Simulation summary

Calculations on SrY2Se4 in P2/m with PBEsol (remark: without LO-TO splitting) yield a highest Γ-point phonon frequency of 218 cm-1.

With HSE06, we obtain for ordered YTe0.5S0.5 in #194 (remark: without LO-TO splitting) a highest Γ-point phonon frequency of 318 cm-1.